Calculated properties

MoNiIrSi2 in No. 2 was studied in DFT-r2SCAN, where its energy of formation equals -0.50 eV/atom.
Y3InN4 in P2/c was studied in DFT-r2SCAN, where its energy of formation equals -1.44 eV/atom.
Within r²SCAN+rVV10, RbPbCl3 in Cm is found to have an energy of formation of -1.72 eV/atom.
Within DFT-r2SCAN, Sr2AlIrS5 in P2/c is found to have an energy of formation of -1.53 eV/atom.
Within r²SCAN+rVV10, MgMnFeS3 in No. 156 is found to have an energy of formation of -1.04 eV/atom.
Within DFT-r2SCAN, V3Sn in Cmcm is found to have an energy of formation of -0.11 eV/atom. When V3Sn (cubic, Pm-3n) is measured, the formation enthalpy is -66.9 kJ/mol (298 K).
Within r²SCAN+rVV10, TbSb2 in No. 129 is found to have an energy of formation of -0.83 eV/atom.
Within DFT-r2SCAN, AlNbN2 in P63/mmc is found to have an energy of formation of -1.40 eV/atom.
Within DFT-r2SCAN, TaCoSi2 in No. 62 is found to have an energy of formation of -0.51 eV/atom.
Within r²SCAN+rVV10, Au2Ir2Te5 in No. 12 is found to have an energy of formation of -0.18 eV/atom.
Within LAK, CsRbK4P2 in No. 166 is found to have an energy of formation of -0.32 eV/atom.
MgSc2ZrO6 in No. 73 was studied in DFT-r2SCAN, where its energy of formation equals -3.63 eV/atom.